Y2RuSn2 [Ibam], 99Ru Mössbauer spectrum
functional: r2SCAN
Ru IS vs. Ru metal: -0.37 mm/s
quadrupolar coupling constant at the Ru nucleus: 0.49 mm/s
principal component of the electric field gradient at the ruthenium site: 6.31 ×10²¹ V/m²
asymmetry parameter of the electric field gradient at Ru: 0.67

CaMg5Rh2 [Immm]
functional: r2SCAN
Bader partial charge averaged over Ca sites: 1.39 e
Bader partial charge averaged over Mg sites: 1.28 e
Bader partial charge averaged over Rh sites: -3.90 e

tetragonal Li2MgPd2ZnGa2 [P-4m2, No. 115]
functional: r2SCAN
principal component of the electric field gradient at the lithium site: -0.03 ×10²¹ V/m²
principal component of the electric field gradient at the magnesium site: -0.17 ×10²¹ V/m²
asymmetry parameter of the electric field gradient at Mg: 0.00
Mg quadrupolar coupling constant CQ (absolute value): 0.804 MHz
highest Mg NQR frequency: 0.241 MHz
principal component of the electric field gradient at the palladium site: -0.64 ×10²¹ V/m²

C4H7NO4 [C2/c]
functional: r2SCAN+rVV10
hole effective mass at 10 degrees from the crystallographic a direction: 1.6 m₀
hole effective mass at 10° from the normal to the ab plane: 4.0 m₀

tetragonal Zr4CoP (zirconium cobalt phosphide) [P4/mcc, No. 124]
functional: r2SCAN
absorptive part of the interband relative permittivity at 3 eV: 16
absorptive part of the interband relative permittivity at 5 eV: 9.5

CaB2O(OH)6·2H2O [P-1]
functional: r2SCAN+rVV10
hole effective mass at 7 degrees from the crystallographic a direction: 9.1 m₀
hole effective mass at 8° from the normal to the ab plane: 20 m₀
hole effective mass mh* at 12° from the b* axis: 42 m₀

hexagonal ScCo6Ge4 (scandium cobalt germanide) [P-6m2, No. 187]
functional: r2SCAN
principal component of the electric field gradient at the scandium site: -1.74 ×10²¹ V/m²
asymmetry parameter of the electric field gradient at Sc: 0.09
Sc quadrupolar coupling constant CQ (absolute value): 9.27 MHz
highest Sc NQR frequency: 1.98 MHz

tetragonal Ba-Rh-Zn compound BaRhZn [P4/nmm, No. 129]
functional: r2SCAN
principal component of the electric field gradient at the zinc site: 5.75 ×10²¹ V/m²
asymmetry parameter of the electric field gradient at Zn: 0.00
Zn quadrupolar coupling constant CQ (absolute value): 16.9 MHz
highest Zn NQR frequency: 5.08 MHz

cubic Cs2PuCl6 (cesium hexachloroplutonate(IV)) [Fm-3m, No. 225]
functional: r2SCAN+U
Pu–Cl nearest-neighbor distance: 2.60 Å
Cs–Cl nearest-neighbor distance: 3.78 Å

Yb4OCl6 [P63mc]
functional: r2SCAN + spin-orbit coupling
valence-band spin-splitting energy: 0.00 meV
conduction-band spin splitting Δc: 0.00 meV

tetragonal Ho-Tl compound Ho5Tl3 [I4/mcm, No. 140]
functional: r2SCAN
optical reflectivity R at 450 nm: 31 %
optical reflectivity R at 550 nm: 44 %
optical reflectivity R at 633 nm: 55 %
optical reflectivity R at 650 nm: 56 %

trigonal Ba-Zn-In compound Ba2Zn6In [P-3m1, No. 164]
functional: r2SCAN
In 5p electron count per atom (filled states): 3.5
DOS-weighted average of E − EF over occupied In 5p states: -1.83 eV

monoclinic SnSb3Te6 [Cm, No. 8]
functional: r2SCAN+rVV10
Sn 5s electron count per atom (filled states): 1.7
DOS-weighted average of E − EF over occupied Sn 5s states: -6.56 eV
Sn 5p electron count per atom (filled states): 2.1
Sb 5s electron count per atom (filled states): 1.9
DOS-weighted average of E − EF over occupied Sb 5s states: -8.97 eV
Sb 5p electron count per atom (filled states): 2.8

monoclinic K2TlNpCl6 (potassium thallium neptunium chloride) [P21/c, No. 14]
functional: r2SCAN+U
Np 5f electron count per atom (filled states): 4.2
normalized first moment of the occupied Np 5f projected density of states about the VBM: -0.31 eV
Cl 3p electron count per atom (filled states): 5.5
normalized first moment of the occupied Cl 3p projected density of states about the VBM: -3.15 eV

orthorhombic SnCO3 (stannous carbonate) [Pnma, No. 62]
functional: r2SCAN+rVV10
Bader partial charge averaged over Sn sites: 1.51 e
Bader partial charge averaged over C sites: 2.33 e
Bader partial charge averaged over O sites: -1.28 e

monoclinic La6C2NF3 [C2/m, No. 12]
functional: r2SCAN
N 2p electron count per atom (filled states): 3.9
DOS-weighted average of E − EF over occupied N 2p states: -3.20 eV
F 2p electron count per atom (filled states): 5.5
DOS-weighted average of E − EF over occupied F 2p states: -7.94 eV

orthorhombic Ni-Pd compound Ni5Pd2 [Ibam, No. 72]
functional: HSE06
theoretical band-gap energy: 0.0 eV

monoclinic K5AgCl6 (potassium silver chloride) [C2/m, No. 12]
functional: r2SCAN+rVV10
Ag–Cl nearest-neighbor distance: 2.84 Å
K–Cl nearest-neighbor distance: 3.04 Å

monoclinic Ba-Pd-Sn compound BaPd2Sn2 [C2/m, No. 12]
functional: r2SCAN
Sn 5p electron count per atom (filled states): 2.9
DOS-weighted average of E − EF over occupied Sn 5p states: -2.58 eV

hexagonal Ta-Co-Sn compound Ta6CoSn2 [P-62m, No. 189]
functional: r2SCAN
shear modulus μ: 74.4 GPa
E: 197 GPa
Poisson's ratio ν: 0.32
density ρ: 14.2 g/cm3
inverse volume compressibility: 187 GPa
universal elastic anisotropy (AU): 0.04

HfMnCo2 [Fm-3m]
functional: r2SCAN
Bader partial charge averaged over Hf sites: 1.48 e
Bader partial charge averaged over Mn sites: 0.31 e
Bader partial charge averaged over Co sites: -0.89 e

TmBiCl6 [C2]
functional: r2SCAN+rVV10
electron effective mass along b: 3.5 m₀
electron effective mass along a: 4.0 m₀
electron effective mass perpendicular to the ab plane: 17 m₀

orthorhombic Y2IrSi3 (yttrium iridium silicide) [Fmmm, No. 69]
functional: r2SCAN
absorptive part of the interband relative permittivity at 3 eV: 16
absorptive part of the interband relative permittivity at 5 eV: 8.6

rhombohedral Pd3AuBi6Sb2 (palladium gold bismuth antimonide) [R-3, No. 148]
functional: r2SCAN+rVV10
elastic modulus c15: 0.1 GPa

Zn2P2S6 [C2/m]
functional: GW (G₀W₀@r2SCAN)
theoretical minimum direct energy gap: 3.93 eV
QP renormalization factor Z_VBM: 0.77
renormalisation factor Z at the conduction-band minimum: 0.80
theoretical SOC-corrected band gap: 3.49 eV
theoretical direct band gap with SOC: 3.93 eV
measured: optical gap = 3.4 eV

orthorhombic Cr5Rh6Ge (chromium rhodium germanide) [Immm, No. 71]
functional: r2SCAN
Cr 3d electron count per atom (filled states): 4.9
DOS-weighted average of E − EF over occupied Cr 3d states: -2.00 eV
Rh 4d electron count per atom (filled states): 8.3
DOS-weighted average of E − EF over occupied Rh 4d states: -2.88 eV
Ge 4s electron count per atom (filled states): 1.4
DOS-weighted average of E − EF over occupied Ge 4s states: -9.51 eV

monoclinic Ta-Rh-Pt compound TaRhPt4 [C2/m, No. 12]
functional: r2SCAN
worst-axis ρ0λ: 12.2 ×10⁻¹⁶ Ω m²

orthorhombic La2ScSi2 (lanthanum scandium silicide) [Immm, No. 71]
functional: r2SCAN
highest spin moment in any atom-centred sphere: 0.31 Bohr magnetons

Nb3VS8 [R-3m]
functional: r2SCAN+rVV10
volume scaling exponent of the magnetic moment: 0.58
inverse volume compressibility: 35.3 GPa

tetragonal Sr2RuZnN (strontium ruthenium zinc nitride) [P4/mmm, No. 123]
functional: r2SCAN
principal component of the electric field gradient at the strontium site: -10.3 ×10²¹ V/m²
asymmetry parameter of the electric field gradient at Sr: 0.36
Sr quadrupolar coupling constant CQ (absolute value): 75.9 MHz
highest Sr NQR frequency: 12.5 MHz
principal component of the electric field gradient at the ruthenium site: -19.9 ×10²¹ V/m²
asymmetry parameter of the electric field gradient at Ru: 0.00

orthorhombic YCuSnTe2Se [Cmcm, No. 63]
functional: r2SCAN+rVV10
Y 4d electron count per atom (filled states): 2.0
Cu 3d electron count per atom (filled states): 9.8
normalized first moment of the occupied Cu 3d projected density of states about the VBM: -2.17 eV
Sn 5s electron count per atom (filled states): 1.9
normalized first moment of the occupied Sn 5s projected density of states about the VBM: -6.20 eV
Sn 5p electron count per atom (filled states): 1.7

orthorhombic Ag2FeGeSe4 [Pmn21, No. 31]
functional: HSE06
theoretical minimum direct energy gap: 1.31 eV